First-principles data

| Formula | Symmetry | System | Theory | Result |
|---|---|---|---|---|
| monoclinic Ca₂HfZrSbP₃ | Pm, monoclinic | at 2 GPa | r2SCAN | mean atomic volume 22.2 A^3/atom |
| LaRh2B2N | I4/mmm | - | r2SCAN+D3(BJ)-ATM | D(E) averaged from about 0.2 eV below to about 0.2 eV above EF 0.160 states/eV per atom |
| tetragonal BaZnSi₃ | I4mm, tetragonal | - | MACE-MPA-0 (machine-learned potential) | C44 31.84 GPa; Voigt-Reuss-Hill Poisson ratio ν_VRH 0.325; longitudinal wave speed cL in a polycrystal 4.439 km s⁻¹; transverse elastic wave velocity in the polycrystal 2.261 km s⁻¹; Debye temperature from elastic constants 273.8 K |
| RuCoGa2 | P4/mmm | on the lattice of RuPtGa2 | PBEsol+SOC | calculated energy gap 0.00 eV |